## In$_{2}$C$_{3}$N$_{6}$ in C2/m, #12, +1.5% uniaxial strain along [100]
optB88-vdW results
calculated smallest direct gap: 1.490 eV

## AlCo$_{2}$Ni in P4/mmm, #123
AM05+SOC results
density of states within about 0.4 eV of the Fermi level: 1.209 states/eV per atom
largest spin moment on one atom: 1.291 μB
largest orbital moment on one atom, in size: 0.074 μB